{"compound": "MeOH adsorbed on bare amorphous HfO2", "system": "associative (non-dissociative) adsorption at 0.84 nm⁻²", "method": "r²SCAN+rVV10", "remark": "one small patch, and a learned potential made the glass; at best metastable, as a reacted form is lower in r2SCAN+rVV10", "shortest bond from adsorbate O to surface Hf [Å]": 2.20, "shortest H-bond donated by the adsorbate (O–H···O, H···acceptor distance) [Å]": 1.71, "largest O-H bond length change upon adsorption [Å]": 0.050, "largest C-O bond length change upon adsorption [Å]": 0.019, "largest C-H bond length change upon adsorption [Å]": -0.010}